Computed values

Calculations on the indium gallium nitride In2GaN3 [No. 164] (biaxially strained by +2% in the (0001) plane) with GFN1-xTB (tight binding) yield an energy relative to the unstrained cell of 6.260 meV/atom and a mean in-plane stress, positive in tension of 3.685 GPa.
Calculations on alpha-B [R-3m] (+2.4% biaxial strain in the (0001) plane, other dimensions held) with r2SCAN+D4 yield an energy relative to the unstrained cell of 14.10 meV/atom and a mean in-plane stress, positive in tension of 12.35 GPa.
With EAM (force field), we obtain for Ti2W3 [R-3m] (+2% biaxial strain in the (0001) plane) an energy relative to the unstrained cell of 16.42 meV/atom and a mean in-plane stress, positive in tension of 7.719 GPa.
Calculations on cubic InN (biaxially strained by -1.6% in the (001) plane) with PBEsol yield an energy relative to the unstrained cell of 3.593 meV/atom and a mean in-plane stress, positive in tension of -2.243 GPa.
Calculations on the barium erbium oxide Ba2Er2O5 [No. 12] (biaxially strained by +2.25% in the (010) plane) with rigid-ion Morse (force field) yield an energy relative to the unstrained cell of 7.474 meV/atom and a mean in-plane stress, positive in tension of 2.980 GPa.
Calculations on rock-salt MgSe [No. 225] (under uniaxial strain of +2.4% in the [001] direction) with PET-OMAD-S (machine-learned potential) yield an energy relative to the unstrained cell of 3.668 meV/atom and a uniaxial stress, positive in tension of 2.316 GPa.
Calculations on the lanthanum cobalt hydride LaCoH6 [No. 166] (biaxially strained by -0.5% in the (0001) plane) with PBEsol yield an energy relative to the unstrained cell of 0.291 meV/atom and a mean in-plane stress, positive in tension of -0.900 GPa.
With rev-vdW-DF2, we obtain for 1T-HfS2 [P-3m1] (+0.5% biaxial strain in the (0001) plane) an energy relative to the unstrained cell of 0.471 meV/atom and a mean in-plane stress, positive in tension of 0.810 GPa.
Calculations on antifluorite Ca2Si (under uniaxial strain of +3% in the [001] direction) with PBEsol yield an energy relative to the unstrained cell of 6.582 meV/atom and a uniaxial stress, positive in tension of 2.373 GPa.
Calculations on Be3S5SeZn3 [No. 156] (biaxially strained by +1% in the (0001) plane) with r2SCAN yield an energy relative to the unstrained cell of 1.863 meV/atom and a mean in-plane stress, positive in tension of 1.679 GPa.
Calculations on zinc-blende AlAs (biaxially strained by -0.5% in the (111) plane) with PBEsol yield an energy relative to the unstrained cell of 0.591 meV/atom and a mean in-plane stress, positive in tension of -0.804 GPa.
Calculations on BC8 Si (biaxially strained by -1.6% in the (001) plane) with SCAN yield an energy relative to the unstrained cell of 6.806 meV/atom and a mean in-plane stress, positive in tension of -3.756 GPa.
With PET-MAD-S 1.6 (machine-learned potential), we obtain for BaLiSScSe2 [No. 63] (biaxially strained by +1% in the (100) plane) an energy relative to the unstrained cell of 1.478 meV/atom and a mean in-plane stress, positive in tension of 1.015 GPa.
Calculations on Ga5PAsSb3 [R3m] (+0.8% biaxial strain in the (10-10) plane) with PBEsol yield an energy relative to the unstrained cell of 1.115 meV/atom and a mean in-plane stress, positive in tension of 0.884 GPa.
Calculations on BMg3N3 [No. 123] (biaxially strained by +1.6% in the (001) plane) with MACE-MPA-0 (machine-learned potential) yield an energy relative to the unstrained cell of 3.374 meV/atom and a mean in-plane stress, positive in tension of 3.048 GPa.
Calculations on the magnesium cadmium zinc sulfide MgCdZnS3 [No. 156] (-3.6% biaxial strain parallel to (0001), zero out-of-plane strain) with r2SCAN yield an energy relative to the unstrained cell of 29.43 meV/atom and a mean in-plane stress, positive in tension of -6.080 GPa.
With PBEsol, we obtain for zinc-blende SeZn (biaxially strained by +1% in the (110) plane) an energy relative to the unstrained cell of 1.511 meV/atom and a mean in-plane stress, positive in tension of 1.187 GPa.
Calculations on MgHg4STe4 [I-4m2] (-1.5% biaxial strain in the (001) plane) with N12 yield an energy relative to the unstrained cell of 2.090 meV/atom and a mean in-plane stress, positive in tension of -0.626 GPa.
Calculations on the scandium gallium aluminum nitride ScGaAl2N4 [No. 6] (biaxially strained by -1% in the (100) plane) with PET-OMat-S (machine-learned potential) yield an energy relative to the unstrained cell of 2.487 meV/atom and a mean in-plane stress, positive in tension of -3.390 GPa.
With HISS, we obtain for the titanium nickel germanide TiNiGe [No. 62] (biaxially strained by +0.75% in the (001) plane) an energy relative to the unstrained cell of 1.297 meV/atom and a mean in-plane stress, positive in tension of 2.231 GPa.
Calculations on BeCN2 [I-4m2] (+4.5% biaxial strain in the (001) plane, other dimensions held) with r2SCAN yield an energy relative to the unstrained cell of 23.14 meV/atom and a mean in-plane stress, positive in tension of 8.382 GPa.
Calculations on AsCd2Ge2P3 [No. 5] (under uniaxial strain of +2% in the [100] direction, other dimensions fixed) with PBEsol yield an energy relative to the unstrained cell of 3.166 meV/atom and a uniaxial stress, positive in tension of 2.196 GPa.
With mBEEF, we obtain for hexagonal La2O3 [P-3m1] (+0.75% uniaxial strain along [1-100]) an energy relative to the unstrained cell of 0.085 meV/atom and a uniaxial stress, positive in tension of 0.305 GPa.
With MEAM (force field), we obtain for wurtzite AlN [No. 186] (biaxially strained by -2.25% in the (11-20) plane) an energy relative to the unstrained cell of 6.125 meV/atom and a mean in-plane stress, positive in tension of -3.683 GPa.